Computed values

compound; symmetry; method; result; experiment
Y2Ag3Pt3P2; Fmm2; PET-MAD-S 1.6 (machine-learned potential); "VRH shear modulus G 48.11 GPa; VRH Young's modulus 125.5 GPa; maximum phonon frequency at Γ (simulation cell) 334.9 cm^-1; E_mix (ref. YPt3P and YAg3P, both P4mm) 109.0 meV atom⁻¹; Hill-averaged Poisson ratio 0.304; polycrystalline P-wave velocity 4.072 km s⁻¹"; -
B2Al4AsSb5; P3m1; PBEsol; "VRH shear modulus G 35.23 GPa; VRH Young's modulus 89.47 GPa; elastic stiffness constant C11 109.3 GPa; elastic stiffness constant C12 40.55 GPa; elastic stiffness constant C13 35.07 GPa; elastic stiffness constant C33 146.4 GPa"; -
CsBr; R3m; r2SCAN; "VRH shear modulus G 4.90 GPa; VRH Young's modulus 12.94 GPa; total energy with respect to the CsCl structure type 23.24 meV atom⁻¹; Hill-averaged Poisson ratio 0.320; polycrystalline P-wave velocity 2.259 km s⁻¹"; "CsBr (CsCl structure, Pm-3m): longitudinal speed of sound 2.464 km/s (polycrystal, derived from elastic constants and density, VRH average); CsBr (Pm-3m): shear modulus 8.8 GPa, Young's modulus 22 GPa, Poisson's ratio 0.27"
CaLa2SiN; P4/mmm; PET-MAD-S 1.6 (machine-learned potential); "VRH shear modulus G 46.07 GPa; VRH Young's modulus 114.1 GPa; elastic stiffness constant C11 145.3 GPa; elastic stiffness constant C12 40.86 GPa; elastic stiffness constant C13 38.80 GPa; elastic stiffness constant C33 129.1 GPa"; -
HfTiCN; P-6m2; PET-MAD-S 1.6 (machine-learned potential); "VRH shear modulus G 147.1 GPa; VRH Young's modulus 364.8 GPa; elastic stiffness constant C11 469.4 GPa; elastic stiffness constant C12 129.7 GPa; elastic stiffness constant C13 105.4 GPa; elastic stiffness constant C33 484.5 GPa"; -
ZrCo2BSi; I4mm; SevenNet-l3i5 (machine-learned potential); "VRH shear modulus G 80.01 GPa; VRH Young's modulus 213.3 GPa; elastic stiffness constant C11 325.6 GPa; elastic stiffness constant C12 184.0 GPa; elastic stiffness constant C13 167.7 GPa; elastic stiffness constant C33 248.6 GPa"; -
Ta2Mo3C2N3; P3m1; SevenNet-l3i5 (machine-learned potential); "VRH shear modulus G 121.3 GPa; VRH Young's modulus 319.3 GPa; elastic stiffness constant C11 437.8 GPa; elastic stiffness constant C12 205.0 GPa; elastic stiffness constant C13 194.0 GPa; elastic stiffness constant C33 560.5 GPa"; -
ordered Al0.5Ga1.5Se3; P1; PET-OMAD-S (machine-learned potential); "VRH shear modulus G 22.40 GPa; VRH Young's modulus 54.03 GPa; Hill-averaged Poisson ratio 0.206; polycrystalline P-wave velocity 3.545 km s⁻¹; transverse sound velocity vt of the polycrystalline aggregate 2.157 km s⁻¹; Debye temperature ΘD from the average sound velocity 244.3 K"; -